Calculated properties

formula	case	method	remark	segregation energy from the same sort of site in bulk RuAl (negative if bound) (most stable site) [eV]
RuAl (CsCl prototype) with Ru replaced by Mn at the Σ5 [001](310) STGB	1.18 solute atoms per nm²	DFT (r2SCAN)	not checked against measurements	-0.40